Within r2SCAN, Cu$_2$SiS$_3$ (Cm) is found to have a unit-cell edge length a of 6.353 Å, a cell length b of 10.91 Å and a lattice constant c of 6.042 Å.